First-principles data

| Compound | Space group | Case | Method | Remark | Result |
|---|---|---|---|---|---|
| Al-substituted Ga0.75Sc0.25N in the zinc blende structure, with an Al cation site fraction of 16.7% | - | unstressed, disorder represented by a single Ga28Sc12Al8N48 quasirandom cell | HSE06 on r²SCAN+rVV10 geometries | this method missed its lab check | computed energy gap (counting any defect levels) 3.9 eV |
| aqueous [HfF6]²⁻ | - | octahedral, singlet | ωB97M-V/SMD//B3LYP-D4 with no outer waters | - | lowest Wiberg index of any hafnium–fluorine bond 0.58; WBI_max(Hf–F) 0.59 |
| amorphous 2:2:1 indium-gallium-zinc oxide | - | Zn atom (bonded to 4 O; 2.69 Å from the defect) at interstitial H (charge -1; as a hydroxyl; nearest metals Zn at 2.2 Å, In at 2.5 Å, In at 2.6 Å, Ga at 2.7 Å and Zn at 2.7 Å) | LAK on r²SCAN geometries | such values missed their lab check; a learned potential made the glass; metals trap two of the electrons, and in HSE06 such forms are almost never as stable as charge +1; includes a lasting rearrangement of the glass | ⁶⁷Zn quadrupole coupling constant (C_Q) 17.4 MHz |
| intermetallic AuAl | P21/m | aluminum interstitial (Al_i), Al-Al dumbbell on Al's site, oriented about ⟨010⟩, cell with β = 92° | PBEsol + dilute-defect thermodynamics with r²SCAN vibrations | not checked against measurements | log10 of the equilibrium defect concentration per lattice site at 400 °C in the stoichiometric crystal -13.9; log10 of the equilibrium defect site fraction (per lattice site) at 400 °C, 0.2 at.% Al excess -11.9; log10 of the equilibrium defect site fraction (per lattice site) at 400 °C, 0.2 at.% Au excess -16.0 |